First-principles data

As3Ca4H4PZn4 (space group Cm) by PBEsol -> energy of mixing ΔE_mix (reference states: CaZnPH and CaZnAsH, both in space group P63mc) 1.759 meV atom⁻¹